With HSE06, we obtain for marcasite-type iron diselenide (+1.2% uniaxial strain along [010]) (remark: doubtful: the k-points may have missed a band edge, or a crossing of bands) a calculated energy gap of 1.60 eV. When unstrained FeSe2 (Pnnm) is measured, the band gap is 0.9 eV.

Calculations on SnZnO₂ (Pm) (at 6 GPa) with PBE+D3(BJ) yield a lattice constant a of 4.634 Å, a lattice constant b of 3.245 Å, a c-axis lattice parameter of 10.89 Å, a mass density of 6.600 g cm⁻³, an average nearest-neighbor distance ⟨d_NN⟩ of 2.055 Å and a shortest bond length from Zn to its first coordination sphere of 1.995 Å.

With PBE, we obtain for VTaSi2 (Pmmm) (at 20 GPa) a density of electronic states g(E) within roughly 0.2 eV on either side of the Fermi level of 0.581 states/eV per atom.

With PET-OMat-S (machine-learned potential), we obtain for AgCu₂Sn (F4̄3m) a wavenumber of the lowest-lying optical phonon at the Brillouin zone centre (negative if imaginary) of 91.61 cm⁻¹.